| crystal | system | theory | remark | result |
|---|---|---|---|---|
| In2O3 (Ia-3) doped with silicon to 9.5×10²⁰ cm⁻³ (3.12% of the indium sites) | charge-neutral periodic doping, site bonded to 6 oxygen atoms, cell fixed to the undoped r2SCAN lattice, dopant site symmetry -3, no spin-orbit interaction | LAK on r2SCAN geometries | the same calculation in HSE06 missed its lab check; another form is close in energy, and other methods may prefer it | Burstein–Moss shift of the undoped host at the same electron concentration in the rigid-band approximation 1.184 eV; optical effective mass of the undoped host in the rigid-band approximation at the same electron concentration 0.392 m_e; bare plasma frequency ωp of the pristine host under rigid-band n-type doping to the same carrier density 1.83 eV |
| non-crystalline Ga-Zn oxide of metal composition Ga:Zn = 5:1 | O atom (bonded to 2 Ga and 1 Zn; 3.45 Å from the defect) at an O vacancy (charge +2; the missing O was bonded to 2 Ga and 1 Zn; nearest metals Ga at 2.0 Å, Zn at 2.4 Å, Ga at 2.9 Å, Ga at 3.0 Å and Ga at 3.1 Å) | LAK on r2SCAN geometries | such values missed their lab check; a learned potential made the glass; includes a lasting rearrangement of the glass | oxygen-17 quadrupolar coupling C_Q 4.76 MHz |